DFT results

At the HSE level, Rb2LiSbCl6 (space group Fm-3m) shows a D_calc of 2.996 g/cm^3, a mean distance to the closest neighbouring atom of 2.809 angstrom, an a of 10.43 angstrom and a ⟨d⟩ from the Sb site to its 6 NNs of 2.635 angstrom.
At the HSE level, MgTiAuZn (space group F-43m) shows a DOS near EF (about ±0.2 eV) of 0.393 states/eV per atom, an average band velocity magnitude at EF of 5.233 10⁵ m/s, a Hill-averaged shear modulus GH of 45.88 GPa, a VRH-averaged elastic modulus E of 120.6 GPa, an elastic stiffness constant C11 of 138.8 GPa and an elastic stiffness constant C12 of 93.11 GPa.
According to r²SCAN, BaLuO6Br (space group P312) (on the lattice of BaLuO6I) (remark: without LO-TO splitting) has a maximum zone-center phonon frequency (no LO-TO splitting) of 605 1/cm.
According to r²SCAN, AgIr2Sn2 (space group P-3m1) has a DOS near EF (about ±0.2 eV) of 0.466 states/eV per atom, an intraband plasma frequency ωp (isotropic average) of 5.872 eV, an in-plane Drude plasma frequency of 6.515 eV, a c-axis unscreened plasma energy of 4.309 eV, a (ρλ)_avg over directions of 11.01 10⁻¹⁶ Ω m² and a ρλ figure of merit for basal-plane transport of 8.884 10⁻¹⁶ Ω m².
At the GGA-PBEsol level, TiTaWRh (space group F-43m) (remark: doubtful) shows a DOS near EF (about ±0.2 eV) of 0.360 states/eV per atom.
At the GGA-PBEsol level, Au6As2O6SeS (space group R3) (with the lattice vectors of Ag6As2O6SeS) (remark: without LO-TO splitting) shows a maximum zone-center phonon frequency (no LO-TO splitting) of 1036 1/cm.
At the r²SCAN level, Ru2CuAl3 (space group Cmmm) shows an enthalpy of formation of -0.67 eV atom⁻¹.
According to rSCAN, PbZn3S2Se2 (space group Pm) has a calculated bandgap of 1.32 eV.
According to WC, Au2In2BiSb (space group P-4m2) has a DOS near EF (about ±0.2 eV) of 0.380 states/eV per atom.
At the GGA-PBEsol level, KSnGaF6 (space group P312) (remark: without LO-TO splitting) shows a maximum zone-center phonon frequency (no LO-TO splitting) of 491 1/cm.
Experimentally, AlB2 (P6/mmm) has a formation enthalpy of -66.94 kJ/mol, or -0.2313 eV/atom (298 K). At the r²SCAN level, AlB2 (space group P6/mmm) shows an enthalpy of formation of -0.05 eV atom⁻¹.
According to HISS, MgGd3O (space group R-3m) has an average volume per atom of 23.5 Å3/atom.